r2SCAN run on lanarkite-type dilead molybdate, V_O^{×} finished: change in total supercell magnetisation on introducing a vacancy = 0.00 Bohr magnetons
r²SCAN+rVV10 run on SrYPd2 [P4/mmm], V_Sr^{×} finished: change in total supercell magnetisation on introducing a vacancy = 0.00 Bohr magnetons
r2SCAN run on SrBiO3 [P21/c], V_O^{×} finished: change in total supercell magnetisation on introducing a vacancy = 0.00 Bohr magnetons
r2SCAN run on ScZr4N5 [C2/m], V_N^{×} finished: change in total supercell magnetisation on introducing a vacancy = 0.00 Bohr magnetons